First-principles data

[r2SCAN+U] La2Cu(SeO3)4 in P2_1/c: principal EFG component Vzz at the La site = 8.92 ×10²¹ V/m², quadrupole asymmetry parameter for lanthanum = 0.32, magnitude of the La quadrupole coupling constant = 44.4 MHz, highest NQR transition frequency for La = 9.42 MHz, principal EFG component Vzz at the Cu site = -8.54 ×10²¹ V/m², quadrupole asymmetry parameter for copper = 0.12
[r²SCAN] Ca3SiO5 in P6_3mc: principal EFG component Vzz at the Ca site = -3.09 ×10²¹ V/m², quadrupole asymmetry parameter for calcium = 0.56, magnitude of the Ca quadrupole coupling constant = 3.05 MHz, highest NQR transition frequency for Ca = 0.631 MHz, principal EFG component Vzz at the Si site = 0.49 ×10²¹ V/m², quadrupole asymmetry parameter for silicon = 0.00
[r²SCAN] SrMgF4 in I4_1/a: principal EFG component Vzz at the Sr site = -1.56 ×10²¹ V/m², quadrupole asymmetry parameter for strontium = 0.00, magnitude of the Sr quadrupole coupling constant = 11.5 MHz, highest NQR transition frequency for Sr = 1.92 MHz, principal EFG component Vzz at the Mg site = 0.97 ×10²¹ V/m², quadrupole asymmetry parameter for magnesium = 0.00
[r²SCAN] V3Mo2Pd in P4/mmm: principal EFG component Vzz at the Mo site = 3.50 ×10²¹ V/m², quadrupole asymmetry parameter for molybdenum = 0.00, magnitude of the Mo quadrupole coupling constant = 1.86 MHz, highest NQR transition frequency for Mo = 0.559 MHz, principal EFG component Vzz at the Pd site = -4.20 ×10²¹ V/m², quadrupole asymmetry parameter for palladium = 0.00
[r²SCAN] VCoNi2 in I-4m2: principal EFG component Vzz at the V site = -0.21 ×10²¹ V/m², quadrupole asymmetry parameter for vanadium = 0.00, magnitude of the V quadrupole coupling constant = 0.259 MHz, highest NQR transition frequency for V = 0.055 MHz, principal EFG component Vzz at the Co site = 1.23 ×10²¹ V/m², quadrupole asymmetry parameter for cobalt = 0.00
[r2SCAN+rVV10] Ca6Sb2AsP in P21/c: principal EFG component Vzz at the Sb site = -4.86 ×10²¹ V/m², quadrupole asymmetry parameter for antimony = 0.41, magnitude of the Sb quadrupole coupling constant = 63.8 MHz, highest NQR transition frequency for Sb = 18.6 MHz, principal EFG component Vzz at the As site = 4.05 ×10²¹ V/m², quadrupole asymmetry parameter for arsenic = 0.98
[r²SCAN] Ba4Hf3TiO12 in Amm2: principal EFG component Vzz at the Ti site = -5.03 ×10²¹ V/m², quadrupole asymmetry parameter for titanium = 0.57, magnitude of the Ti quadrupole coupling constant = 30.1 MHz, highest NQR transition frequency for Ti = 6.23 MHz
[r²SCAN] Ti4Zn5 in I4/mmm: principal EFG component Vzz at the Ti site = 2.48 ×10²¹ V/m², quadrupole asymmetry parameter for titanium = 0.67, magnitude of the Ti quadrupole coupling constant = 14.8 MHz, highest NQR transition frequency for Ti = 3.03 MHz
[r2SCAN+U] calcite-type MnCO3: principal EFG component Vzz at the O site = 12.2 ×10²¹ V/m², quadrupole asymmetry parameter for oxygen = 0.95, magnitude of the O quadrupole coupling constant = 7.55 MHz, highest NQR transition frequency for O = 2.01 MHz
[r²SCAN] YZrCo4 in F-43m: principal EFG component Vzz at the Y site = 0.00 ×10²¹ V/m², principal EFG component Vzz at the Zr site = 0.00 ×10²¹ V/m², principal EFG component Vzz at the Co site = -4.46 ×10²¹ V/m², quadrupole asymmetry parameter for cobalt = 0.00, magnitude of the Co quadrupole coupling constant = 45.3 MHz, highest NQR transition frequency for Co = 9.70 MHz
[r2SCAN+U] NaCuCoO4 in P2/m: principal EFG component Vzz at the Na site = -1.20 ×10²¹ V/m², quadrupole asymmetry parameter for sodium = 0.31, magnitude of the Na quadrupole coupling constant = 3.02 MHz, highest NQR transition frequency for Na = 1.53 MHz, principal EFG component Vzz at the Cu site = -0.41 ×10²¹ V/m², quadrupole asymmetry parameter for copper = 0.54
[r²SCAN] MgRhZn6 in P6/mmm: principal EFG component Vzz at the Mg site = -1.84 ×10²¹ V/m², quadrupole asymmetry parameter for magnesium = 0.00, magnitude of the Mg quadrupole coupling constant = 8.84 MHz, highest NQR transition frequency for Mg = 2.65 MHz, principal EFG component Vzz at the Rh site = 2.14 ×10²¹ V/m², quadrupole asymmetry parameter for rhodium = 0.00